DFT results

At the MS1 level, trigonal Al₆NP₄As (#156) shows a calculated minimum direct band gap of 0.690 eV.
According to DFT-HSE06, monoclinic Cu₄ZnCdSn₂S₈ (#5) (-2% biaxial strain in the (001) plane) has a calculated minimum direct band gap of 1.401 eV, a strain energy per atom of 6.881 meV/atom and an avg. in-plane stress (+ = tension) of -2.547 GPa.
At the HSE06@PBE level, monoclinic H₆InGaN₂F₆ (#8) (-2% biaxial strain in the (001) plane) shows a calculated minimum direct band gap of 6.807 eV.
According to WC, tetragonal Tl₂MgCl₂I₂ (#139) (at 1.5 GPa) has a calculated minimum direct band gap of 2.914 eV.
At the DFT-PBEsol level, tetragonal K₂ZnGeSe₄ (#125) shows a calculated minimum direct band gap of 1.333 eV.
At the DFT-PBEsol level, MgZnSeTe (R3m) shows a calculated minimum direct band gap of 0.416 eV.
According to DFT-HSE06, rhombohedral FrK₂Au₃Sb₂ (#166) has a calculated minimum direct band gap of 1.479 eV.
According to B1WC, monoclinic Na₄Y₂ScInSe₈ (#12) has a calculated minimum direct band gap of 1.355 eV.